bare anatase-phase TiO$_{2}$ (101) substrate, surface Ti atom (bonded to 5 O, and to F of the adsorbate; 0.7 Å below the adsorbate-free surface's top heavy atom; one of 2 alike) beside reacted MoF6 (split into F5Mo (on O and Ti) and F (on Ti)), adsorbed at an areal density of 0.86/nm²
functional: HSE06 ΔSCF on r²SCAN+rVV10 geometries
remark: its lab check passed, but had no case like this; other products may be lower; less sure for a transition metal in a compound
core-level Ti 2p3/2 binding-energy shift (relative to the substrate's own line): -0.07 eV

clean TiN(100), surface Ti atom (bonded to 5 N, and to Si of the adsorbate; 0.1 Å below the adsorbate-free surface's top heavy atom) beside reacted Si(nPr)Cl3 (split into C3H7Cl2Si (on Ti) and Cl (on Ti)), adsorbed at an areal density of 0.86/nm²
functional: r²SCAN ΔSCF on r²SCAN+rVV10 geometries
remark: its lab check passed, but had no case like this; other products may be lower
core-level Ti 2p3/2 binding-energy shift (relative to the substrate's own line): 0.01 eV
initial-state part of the Ti 2p3/2 shift (relative to the substrate's own line): -0.05 eV
final-state (screening) part of the Ti 2p3/2 shift (relative to the substrate's own line): 0.06 eV

bare C54-TiSi2(001), surface Ti atom (bonded to 8 Si, and to Cl and Si of the adsorbate; 0.1 Å above the adsorbate-free surface's top heavy atom; one of 2 alike) beside reacted Si2Cl6 (split into Cl2Si2 (on Si and Ti), 3 × Cl (on Ti) and Cl (on Si and Ti)), coverage 0.64 per nm²
functional: RPBE ΔSCF on r²SCAN+rVV10 geometries
remark: its lab check passed, but had no case like this; the thin slab distorts; the surface is metastable, as it has a lower form; other products may be lower
core-level Ti 2p3/2 binding-energy shift (relative to the substrate's own line): 0.74 eV